C3Si4Ge7 (space group R3m, #160) was studied in MS1, where its electronic density of states near the Fermi level (within about 0.4 eV) equals 0.050 states/eV per atom.

Within MS-PBEl, L12 Ni3Ge (space group Pm-3m) is found to have an average Fermi velocity of 1.571 10⁵ m/s.